DFT results

crystal	symmetry	functional	net spin moment [μ_B/atom]
Cs2AgICl6	I4/mmm, No. 139	r2SCAN+rVV10	0.00
SrIr2Ge2	I4/mmm	r2SCAN meta-GGA	0.00
NbBS	P-6m2, No. 187	r2SCAN+rVV10	0.00
NaAgIn2Te4	I-4, No. 82	r2SCAN+rVV10	0.00
SrCdO2	R-3m	r2SCANh	0.00
ZrRuSiAs	P4/nmm, No. 129	r2SCAN meta-GGA	0.00
FeRhSn	F-43m, No. 216	DFT (PBE)	1.00
CaCoIr	Imma, No. 74	r2SCAN meta-GGA	0.00
Li2SiF6	P312	DFT (PBE)	0.00
NaCuSnSe2	P4/nmm	HSEsol	0.00
Sr2FeOsO6	Fm-3m, No. 225	r2SCAN meta-GGA	0.00
Cs2SnO2S	Cmcm	DFT (PBE)	0.00
In2SnTe	I-42d	HSE06+D3	0.00
MnFe2IrPt2	P4/mmm	DFT (PBE)	0.00
Hf3In	R3m, No. 160	r2SCAN meta-GGA	0.00
NiRuTaTe2	Pnma, No. 62	r2SCAN+rVV10	0.00